Simulation summary

compound & system & theory & remark & segregation energy to the free surface, referenced to a substitutional solute in bulk Rh, most favourable site on either fracture surface (negative favours segregation) [eV] \\
\hline
fcc Rh Σ5 (001) twist grain boundary containing Co & one solute atom per 0.72 nm² & r²SCAN & not checked against measurements & -0.20 \\